According to G0W0@ωB97X-D3(BJ)//ωB97X-D3(BJ), gaseous AsCl2(NCO) (name: dichloro(isocyanato)arsine) (remark: not checked against measurements) has a binding energy of occupied level 12 counted down from the HOMO, degenerate levels counted once of 21.3 eV, a binding energy of occupied level 13 counted down from the HOMO, degenerate levels counted once of 25.4 eV, a binding energy of occupied level 14 counted down from the HOMO, degenerate levels counted once of 26.5 eV, a binding energy of occupied level 15 counted down from the HOMO, degenerate levels counted once of 29.6 eV and a binding energy of occupied level 16 counted down from the HOMO, degenerate levels counted once of 34.8 eV.

According to PBEsol on rescaled r2SCAN geometries, interstitial Cl in Pd2Si [P-62m] (under 1 bar of Cl2, if no compound forms) (remark: not checked against measurements) has a common logarithm of the equilibrium Cl-to-host atom ratio in solid solution at 100 °C of -39.2, a common logarithm of the equilibrium Cl-to-host atom ratio in solid solution at 400 °C of -23.8 and a common logarithm of the equilibrium Cl-to-host atom ratio in solid solution at 800 °C of -16.7.

At the r2SCAN with semicore states level, an O atom (bonded to 4 In at 2.15 to 2.24 Å) in amorphous In-Ga-Zn-O (In:Ga:Zn = 10:1:1) (pristine structure from quench run 5) (remark: such values missed their lab check; a learned potential made the glass) shows a nuclear quadrupole coupling constant C_Q of ¹⁷O of -1.19 MHz.

According to B3LYP-D4/C-PCM with 12 explicit outer waters, [Rh(C2H3N3)(H2O)5]³⁺(aq) (octahedral, singlet, ligand bound by 1 ring N, protonated at ring N; ligand, in any protonation state: 1,2,4-triazole) has an average distance from rhodium to the nitrogen donor in the ligand's ring of 1.994 Å, an average Rh–O_w bond distance of 2.057 Å, a number of H-bonds donated to outer-shell waters of 11 and a number of hydrogen bonds accepted from outer-sphere water molecules of 3.